Calculated properties

[r²SCAN+rVV10] AgAuSn2Se4 in Fmm2: reflectance (450 nm) = 30 %, reflectance (550 nm) = 30 %, reflectance (633 nm) = 33 %, reflectance (650 nm) = 34 %